{"compound": "Fe₅B₂Si", "space_group": "I4/mcm", "system": "Ag_Si, sublattice concentration 1/4", "method": "r²SCAN", "energy of substitution [eV]": 3.42}
{"compound": "ZrTi₃Pt₄Si₄", "space_group": "Pm", "system": "Vac_Pt[0] (site 3 of 4), 24 atoms/cell", "method": "r²SCAN+SOC", "average DOS within approximately ±0.4 eV of the Fermi level [states/eV per atom]": 0.443}
{"compound": "L10 TiAl", "system": "Fe_Al, sublattice concentration 1/16", "method": "optPBE-vdW", "energy of substitution [eV]": 0.61}
{"compound": "PtNi5", "space_group": "P4/mmm", "system": "(110) surface, 7.3 Å film", "method": "GGA-PBEsol", "net spin moment [μ_B/atom]": 0.60}
{"compound": "ScFe2SnO6", "space_group": "R3", "method": "r²SCAN", "unit-cell parameter a [Å]": 5.246, "cell parameter along the c axis [Å]": 14.04}
{"compound": "CdZn₄Te₅", "space_group": "I4̄", "system": "Teᵢ[0], 30 atoms/cell", "method": "HSE", "calculated max. energy gap near E_F [eV]": 1.861, "calculated energy gap between occupied and unoccupied states [eV]": 1.861}
{"compound": "NiIn₃", "space_group": "P4₂/mnm", "system": "Cd_In (6-fold site), sublattice concentration 1/24", "method": "r²SCAN", "energy of substitution [eV]": -0.11}
{"compound": "HgP2", "space_group": "P63/mmc", "system": "(11-20) surface, 8.2 Å film", "method": "GGA-PBEsol", "γ_surf [J/m2]": 0.60}